First-principles data

We ran PBEsol on Mn2CaP2 (P-3m1, #164) (ε_[0001] = +1.5%, uniaxial) and found that its lowest optical phonon at the zone centre (negative if imaginary) is 154.7 cm⁻¹. When TiZr2Si2 (P4/mbm) is calculated with HSE06, the density of states within about 0.2 eV of the Fermi level is 0.633 states/eV per atom. We ran r²SCAN on CaBaOSe (P6_3mc, #186) and found that its lowest optical phonon at the zone centre (negative if imaginary) is 50.12 cm⁻¹, its mean electronic relative permittivity is 3.865, its long-wavelength refractive index (mean over directions) is 1.966 and its birefringence (extraordinary less ordinary index) is -0.011. We ran PBEsol on ordered W0.5Mo0.5Rh (I4/mmm, #139) and found that its energy of formation is -0.20 eV per atom. When SnPd2AgAu2 (P-4m2, #115) is calculated with HSE06, the volume is 20.2 Å³ per atom. We ran HSE06 on Al4ScY (F-43m, #216) and found that its energy of formation is -0.56 eV per atom. We ran r²SCAN on Ag2ZnAsS4 (I-42m) and found that its density is 4.531 g/cm³, its mean distance to the nearest neighbour is 2.396 Å, its lattice constant a is 5.426 Å, its lattice constant c is 12.06 Å and its mean distance from the Ag site to its 4 nearest neighbours is 2.534 Å. We ran PBEsol on CdLiKSe2 (P3m1, #156) (cell parameters taken from KLiCdS2) and found that its calculated smallest direct gap is 1.349 eV. We ran r²SCAN on Pb2Zr (Cmcm, #63) and found that its lowest optical phonon at the zone centre (negative if imaginary) is 43.63 cm⁻¹. We ran TASK on Bi2TeS3 (P1) and found that its mean electron mass is 0.36 electron masses. We ran PBEsol on Co2W (Fd-3m, #227) and found that its volume is 11.6 Å³ per atom. When AlNbO4 (F-43m) is calculated with r²SCAN-L, the energy of formation is -2.91 eV per atom. We ran PBEsol+D3 on Mg2Ga2S3Te2 (P-3m1) and found that its hole mass (harmonic mean over directions) is 0.271 m_e. We ran vdW-DF2 on Cu2PtRhTe8 (C2/m, #12) and found that its density of states within about 0.4 eV of the Fermi level is 0.488 states/eV per atom. When Ga3CuAs2Se2 (P-4m2, #115) is calculated with PET-OMat-S (machine-learned potential), the energy of formation is -0.40 eV per atom. We ran DD-RSH-CAM on zincblende magnesium selenide ((111) biaxial strain, ε = +1.2%) and found that its calculated smallest direct gap is 4.121 eV. When unstrained MgSe (zincblende, F-43m) is measured, the band gap is 4.0 eV. We ran HSE06 on MoSi2-type Ti2Pd (I4/mmm) (remark: without LO-TO splitting) and found that its top optical phonon is 327 cm⁻¹. We ran LDA on InGa2Al3Se3S3 (P31m) and found that its bulk modulus is 36 GPa. When ordered Cd0.75Hg0.25S0.25Te0.75 (Pm, #6) is calculated with HSE06, the lowest optical phonon at the zone centre (negative if imaginary) is 24.33 cm⁻¹. When ordered Si0.25Ge0.75S1.5Se0.5 (P1, #1) is calculated with optB88-vdW (remark: doubtful: it relaxed to a cell whose proportions differ from the given one's by over 8%), the mean electron mass is 0.67 electron masses. We ran HSE12 on ordered Ge0.125Si0.875 (P-4m2, #115) and found that its calculated band gap is 1.31 eV. We ran PBEsol on AlRhMo2 (Pmmm, #47) and found that its volume is 14.5 Å³ per atom. We ran DD-r²SCANH on H3F2 (P1) (at 4.5 GPa) and found that its calculated band gap is 14.76 eV. When VZrN2 (P-6, #174) is calculated with PET-MAD-S 1.6 (machine-learned potential), the bulk modulus is 240 GPa. We ran PBEsol on Y3MgN (Pm-3m, #221) and found that its energy of formation is -0.80 eV per atom. When Sn4CuPd2 (R-3m, #166) ((10-10) biaxial strain, ε = -0.8%) is calculated with r²SCAN, the volume is 20.7 Å³ per atom. We ran HISS on BaNiPF (P4/nmm) (+0.8% biaxial strain in the (001) plane) and found that its calculated band gap is 0.00 eV. We ran AM05 on Sr2CaLaIr (P4/mmm) and found that its density of states within about 0.2 eV of the Fermi level is 0.727 states/eV per atom. When YLi3Sb2 (P-3m1, #164) is calculated with mBEEF, the density of states within about 0.2 eV of the Fermi level is 0.038 states/eV per atom. We ran PET-OMAD-S (machine-learned potential) on Ga5In2Sb4As3 (Cm, #8) and found that its elastic Debye temperature is 240.1 K. When In3AlGa2P5Bi (Cm) is calculated with optB86b-vdW (remark: doubtful: it includes the strain energy of another functional's geometry), the energy of mixing from In3Al3P5Bi and In3Ga3P5Bi in the Cm structure is -10.47 meV/atom. When Si3C (Pmn2_1, #31) ((100) biaxial strain, ε = -1.5%) is calculated with PBEsol, the density of states within about 0.2 eV of the Fermi level is 0.084 states/eV per atom, the energy relative to the unstrained cell is 5.837 meV/atom and the mean in-plane stress, positive in tension is -4.671 GPa.